Computed values

Formula, Space group, Theory, Result
rhombohedral LiAgFe4O8, R3m, r²SCAN, "site magnetic moment (max.) 3.86 μ_B; magnetization 0.92 T; magnitude of the spin polarisation P at the Fermi energy 29 %; lowest energy among non-FM spin configurations, referenced to FM -173 meV per magnetic atom"
cubic RbF3, P213, r²SCAN, mass density 2.99 g/cm^3; decomposition energy (negative if stable) 8 meV atom⁻¹; cohesive energy of the solid 2.40 eV per atom